Simulation summary

triclinic ordered GeSe$_{0.25}$S$_{0.75}$ in No. 2, Ge-site Cr (Cr$_\text{Ge}$), ordered alloy, Wyckoff 2i, site coordination 2 S + 1 Se, d$_{avg}$ = 2.48 Å
functional: DD-RSH-CAM
remark: this charge state isn't settled
distance from the Cr atom to its nearest neighbour, S (charge 0): 2.46 Å
displacement of the Cr atom from the lattice site (charge 0): 0.67 Å
distance from the Cr atom to its nearest neighbour, S (charge -2): 2.50 Å
displacement of the Cr atom from the lattice site (charge -2): 0.82 Å